Computed values

formula  symmetry  theory  result
W₂MoGeSi₅  Cm  PBEsol  lowest zone-centre optic mode frequency (negative when imaginary) 154.9 1/cm
Ba₃Si₄  P4₂/mnm  HSE06  theoretical widest DOS gap near the Fermi level E_F 0.224 eV; theoretical HOMO-LUMO gap 0.224 eV